DFT results

## GaAuTi2 (space group P4/mmm)
r²SCAN results
ε2 at 0.5 eV excluding the intraband (Drude) term: 41
ε2 at 0.75 eV excluding the intraband (Drude) term: 33
ε2 at 1 eV excluding the intraband (Drude) term: 30
ε2 at 1.25 eV excluding the intraband (Drude) term: 28
ε2 at 1.5 eV excluding the intraband (Drude) term: 24
ε2 at 2 eV excluding the intraband (Drude) term: 17